Computed values

compound; space group; theory; N(EF) including spin-orbit coupling [per eV per atom]
tetragonal intermetallic Sr2Ag4SnBi3; P-4m2, tetragonal; r2SCAN+rVV10; 0.22